Computed values

When Ba2W2N5 (space group C2/m) is calculated with HSE06+D3, the magnetization M is 0.00 μB per atom.
When the (211) surface of Pb15CrTe16 (space group Im-3m) is calculated with DFT (r2SCAN), the surface energy is 0.33 J m-2.
When the (10-12) surface of ScVB4 (space group P6/mmm) (slab: large) is calculated with the study of adsorption in BEEF-vdW (on RPBE's structures), the BEEF-vdW ensemble spread of the O* binding energy is 0.26 eV.
When InNd2Te (space group Cmcm) is calculated with r²SCAN+rVV10, the formation energy per atom is -1.20 eV atom⁻¹.
We ran DFT (r2SCAN) on Fe2Rh2Ga (space group R-3m) and found that its maximum local magnetic moment is 3.14 μB, its Js is 1.30 T, its abs(P(EF)) is 26 % and its magnetic energy difference ΔE = E_other − EFM (lowest-energy other order) is 132 meV per magnetic atom.
When Ga(NO2)(NO3)4 (space group I-4) is calculated with HSE06+D3, the calculated bandgap is 3.84 eV.
We ran r²SCAN+rVV10 on InHg2AgS4 (space group Cm) and found that its shear modulus G is 13 GPa and its Young's modulus of elasticity is 36 GPa.
When a neutral S vacancy in Tl3SbS3 (space group R3m) is calculated with DFT (r2SCAN), the change in total supercell magnetisation on introducing a vacancy is 0.00 μB.